Simulation summary

Calculations on Ru on Ir's site at the antiphase boundary on (110) in AlIr (#221) (with a shift of 1/2[1-11], after sliding sideways from the ideal structure) with DFT-r2SCAN (remark: not checked against measurements) yield an E_seg at the site nearest the fault plane, negative for binding of 0.830 eV and a ΔE_seg (most favorable site near the fault, negative = segregation favored) of 0.248 eV. Calculations on In_Hf in monoclinic HfO2 (net spin 2 μB at charge +1 and 1 μB at charge 0) with HISS (remark: the same atoms are lower as another defect) yield a ΔQ (+1/0) of 3.45 amu^½ Å and a largest shift in atomic position between the relaxed +1 and 0 charge states of 0.18 Å. With rev-vdW-DF2//r²SCAN+rVV10, we obtain for the reaction Mg(py)2* + 2 Cl* → Mg vacancy + MgCl2(py)2(g) (py = pyridine) at a top Mg atom (originally bonded to 5 Cl) on MgCl2(10-14) (1.56 nm² cell) (remark: not checked against measurements; a state may be metastable) an E_des(etch product) of 1.96 eV. Calculations on a C atom (bonded to 3 F and C; C-F 1.32 to 1.36 Å, C-C 1.55 Å) of intact adsorbed hexafluoroacetylacetone (enol) on β-Si3N4(0001) slab terminated by 6.0 NH2 and 6.0 NH per square nanometer of surface (coverage 0.67 per nm²) with r²SCAN on r²SCAN+rVV10 geometries (remark: at best metastable, as a reacted form is lower) yield a net Bader charge of the carbon atom in the ground state of 1.82 e. With r²SCAN with semicore states, we obtain for an O atom (bonded to 4 In at 2.16 to 2.40 Å) in amorphous InGaZnO4 (cooled at 3 K/ps) (defect-free, quenched sample 3) (remark: such values missed their lab check; a learned potential made the glass) a nuclear quadrupole coupling constant C_Q of ¹⁷O of 1.30 MHz. Calculations on Ge (Fd-3m) doped with 1.56 at.% substitutional Sb (6.8×10²⁰ cm⁻³) (periodic array of neutral dopants, at the undoped r2SCAN lattice, no spin-orbit coupling, conduction band edge taken at L) with DFT-r2SCAN (remark: not checked against measurements; the sampled k-points may miss some valleys) yield an electron Fermi energy referenced to the conduction band edge of 0.407 eV. Calculations on the production of NH2⁻ plus MoF by dissociative attachment of a free electron to vapor-phase MoF(NH2) with ωB97M-V//ωB97X-D3(BJ) (remark: not checked against measurements) yield a 0 K thermochemical limit for the reaction of 2.81 eV. Calculations on the gas-phase dissociative ionization e⁻ + YCl3(NCMe) → YCl3 + MeCN⁺ + 2 e⁻ (NCMe: acetonitrile) with B2GP-PLYP-D3(BJ)//ωB97X-D3(BJ) (remark: not checked against measurements) yield a 0 K thermochemical limit for the reaction of 13.48 eV. With r²SCAN+rVV10, we obtain for polar orthorhombic (Pca21) HfO2 with Al on 12.5% of the cation sites and compensating vacancies on 3.12% of the O sites ((111) film at 0% biaxial strain, one quasi-random Hf28Al4O62 cell) (remark: not checked against measurements; a more distorted form of the stress-free polar phase is lower) a mean static relative permittivity at constant strain of 23.1, an out-of-plane static dielectric constant at fixed strain of 25.9, an average high-frequency dielectric constant ε_∞ of 4.50, a static dielectric tensor component ε_11 at fixed strain, with 1 along the long axis a of 18.5, a constant-strain static dielectric constant, b-axis component of 23.6 and a low-frequency dielectric constant along [001], the polar axis, at constant strain of 27.1. Calculations on the reaction Si(nPr)Cl3 → Si(nPr)Cl2* + Cl* (Si(nPr)Cl3 = trichloro(propyl)silane) on bare Cu(111) (0.88 nm² cell) with r²SCAN+rVV10 (remark: this method missed its lab check on barriers) yield an activation barrier from the adsorbed state of 0.87 eV and a ΔE‡ relative to the separated reactants of 0.11 eV. With ωB97X-D3(BJ), we obtain for the product complex (PC) for the ligand exchange RuF5(g) + SiH2Cl2(g) → RuClF4(g) + SiH2ClF(g) (quartet) a r_Ru–F (bond cleaved in the reaction) of 2.17 Å, a Ru-F MBO (bond broken on reaction) of 0.24, a r_Si–Cl (bond cleaved in the reaction) of 4.25 Å, a Si-Cl MBO (bond broken on reaction) of 0.00, a Ru-Cl bond distance (bond that forms during the reaction) of 2.21 Å and a Mayer bond order of the Ru–Cl bond formed in the reaction of 1.16. Calculations on the gas-phase reaction WMe6 → WMe5 + Me with r²SCAN-D4//PBE0-D3(BJ) yield a DH_298 (bond dissociation enthalpy) of 140.3 kJ/mol.